In the lab, GaN (P63mc) shows an electronic permittivity of 5.35. According to HSE06+D3, alpha-gallium(III) nitride has an electronic contribution to the dielectric constant of 5.05. At the PBEsol level, strontium gallate (SrGa2O4) (P21/c, monoclinic) shows an electronic contribution to the dielectric constant of 3.46. According to PBE0, lawrencite (FeCl2) (R-3m) has an electronic contribution to the dielectric constant of 2.93. According to HSE06, BaCuO5Sm2 (Pnma, orthorhombic) (geometry from r2SCAN with Grimme's D3 correction) (remark: on the structure from r²SCAN+D3) has an electronic contribution to the dielectric constant of 4.33.